First-principles data

Calculations on Zn2GeSe4 (I-4) with r2SCAN+rVV10 yield an E_compound − E_competing phases of 7 meV atom⁻¹.
Calculations on DyNa2Cl5 (#14) with r2SCAN+rVV10 yield an E_compound − E_competing phases of 28 meV atom⁻¹.
Calculations on ThSiTe (Imm2) with r2SCAN+rVV10 yield an E_compound − E_competing phases of -14 meV atom⁻¹.
Calculations on CdSO4 (#121) with r2SCAN yield an E_compound − E_competing phases of 14 meV atom⁻¹.
Calculations on La2O6S (#15) with r2SCAN yield an E_compound − E_competing phases of -121 meV atom⁻¹.
Calculations on CaTlI3 (#62) with r2SCAN+rVV10 yield an E_compound − E_competing phases of 6 meV atom⁻¹.
With r2SCAN+D4, we obtain for CdI (#12) an E_compound − E_competing phases of 48 meV atom⁻¹.
Calculations on ZrNF (#11) with r2SCAN+rVV10 yield an E_compound − E_competing phases of 23 meV atom⁻¹.
With PBE, we obtain for Al4MgBa2Si (#99) an E_compound − E_competing phases of 7 meV atom⁻¹.
Calculations on Bi4Sn2TeSe (#160) with r2SCAN+rVV10 yield an E_compound − E_competing phases of 37 meV atom⁻¹ and a DOS at EF of 0.03 per eV per atom.
With r2SCAN+rVV10, we obtain for Pt7Pd2Bi2Te6 (#8) an E_compound − E_competing phases of 26 meV atom⁻¹ and a DOS at EF of 0.42 per eV per atom.
With r2SCAN, we obtain for Al2NpSi (#123) an E_compound − E_competing phases of 50 meV atom⁻¹ and a DOS at EF of 0.79 per eV per atom.
With r2SCAN, we obtain for Cd2SbO6P (#36) an E_compound − E_competing phases of -2 meV atom⁻¹.
Calculations on Rh4La3As4 (#47) with r2SCAN yield an E_compound − E_competing phases of 15 meV atom⁻¹ and a DOS at EF of 0.29 per eV per atom.
With r2SCAN, we obtain for Pt2PdBa2 (#64) an E_compound − E_competing phases of -2 meV atom⁻¹ and a DOS at EF of 0.25 per eV per atom.
Calculations on TlSbO2 (C2/m) with r2SCAN+rVV10 yield an E_compound − E_competing phases of 8 meV atom⁻¹.